First-principles data

* Ba2SBr2 (R-3m): rev-vdW-DF2 lowest zone-centre optic mode frequency (negative when imaginary) 47.03 cm^-1
* monoclinic cadmium zinc tin oxide (CdZnSnO₄) (P2/m, #10): MACE-MPA-0 (machine-learned potential) lowest zone-centre optic mode frequency (negative when imaginary) 37.49 cm^-1
* rhombohedral CoAgAl₆ intermetallic (R3m, #160): SevenNet-0 (machine-learned potential) lowest zone-centre optic mode frequency (negative when imaginary) 39.56 cm^-1
* orthorhombic Pd₅Al intermetallic (Pmmn, #59): PBEsol lowest zone-centre optic mode frequency (negative when imaginary) 39.45 cm^-1
* Pb2HgS2Te (Cm): r²SCAN lowest zone-centre optic mode frequency (negative when imaginary) 30.05 cm^-1
* trigonal PtTaSSe₃ (P3m1, #156): rVV10 lowest zone-centre optic mode frequency (negative when imaginary) 22.63 cm^-1
* NpF4 (I41/amd): PBEsol lowest zone-centre optic mode frequency (negative when imaginary) -61.95 cm^-1
* tetragonal Fe₃MnNi₁₂ intermetallic (P4/mmm, #123): PBEsol lowest zone-centre optic mode frequency (negative when imaginary) 91.55 cm^-1
* trigonal Al₄Ga₂As₃Sb₃ (P3m1, #156): PBEsol lowest zone-centre optic mode frequency (negative when imaginary) 32.97 cm^-1
* CS2 (P42/mnm), at 1 GPa: r²SCAN+D3(BJ) lowest zone-centre optic mode frequency (negative when imaginary) 71.45 cm^-1
* monoclinic Fe₂Se₃O₁₂ (P2₁/c, #14): r²SCAN (remark: not the ground state) lowest zone-centre optic mode frequency (negative when imaginary) 53.85 cm^-1
* Hf2Co3Ga (R-3m): MACE-MPA-0 (machine-learned potential) lowest zone-centre optic mode frequency (negative when imaginary) 62.80 cm^-1
* tetragonal Gd₂Ag₂In intermetallic (P4/mbm, #127): PBEsol lowest zone-centre optic mode frequency (negative when imaginary) 46.53 cm^-1
* rhombohedral Mg₆S₅Se (R3m, #160): PET-OMAD-S (machine-learned potential) lowest zone-centre optic mode frequency (negative when imaginary) 34.61 cm^-1
* cubic HfSc₆GeN (F4̄3m, #216): PET-OMat-S (machine-learned potential) lowest zone-centre optic mode frequency (negative when imaginary) 58.61 cm^-1
* trigonal calcium mercury oxide (Ca₂HgO₃) (P3̄m1, #164): r²SCAN lowest zone-centre optic mode frequency (negative when imaginary) 77.99 cm^-1